Calculated properties

We ran DFT (PBEsol) on MgO2Zn (R3m) (external pressure of 4 GPa) and found that its mean atomic volume is 12 Å^3/atom.
When a two-dimensional crystal of Ge2S4Se3Sn2Te (isotropic in-plane strain of +1.6%) is calculated with DFT (PBEsol), the nearest-neighbor distance averaged over all atoms is 2.539 Å, the thickness d from the bottommost to the topmost atom is 3.268 Å and the longest Ge–X distance (X = first-shell neighbor) is 2.741 Å.
When TaNbN2 (P3m1) is calculated with DFT (PBEsol), the theoretical density is 9.765 g cm⁻³, the nearest-neighbor distance averaged over all atoms is 1.970 Å, the unit-cell parameter a is 3.138 Å, the cell length c is 6.017 Å and the ⟨d⟩ from the Nb site to its 4 NNs is 2.067 Å.
When Ca2HfO6Ru (I4/m) (lattice parameters set to Sr2HfRuO6 values) is calculated with DFT (PBEsol), the net magnetization is 0.2 Bohr magnetons per atom.